{"compound": "K3NaCu2As2", "space_group": "Pm", "system": "Mg substituting for Na, 1 in 4", "method": "LDA", "remark": "doubtful: it includes the strain energy of another functional's geometry", "ΔE_sub [eV]": 0.70}
{"compound": "S4TeZr", "space_group": "Pmn21, no. 31", "system": "Br_S (site 1 of 4), substituted fraction x = 1/16", "method": "PET-OMat-S+D3(BJ) (machine-learned potential)", "ΔE_sub [eV]": -0.09}